Computed values

Within ωB97X-D3(BJ), the encounter complex for gas-phase conversion of Ga(C2H5)F2 and Zn(C2H5)2 into Ga(C2H5)2F and Zn(C2H5)F by ligand exchange (spin singlet) is found to have a Zn–F distance (bond formed in the reaction) of 2.58 Å and a Zn-F Mayer bond order (bond formed by the reaction) of 0.08.